At the ωB97X-D3(BJ) level, the gas-phase insertion WBr5 + GeH2 → W(GeH2Br)Br4 (remark: the bond is only partly broken in the product) shows a charge on the tungsten centre in the product by Hirshfeld partitioning of 0.26 e and a charge on the germanium centre in the product by Hirshfeld partitioning of 0.23 e.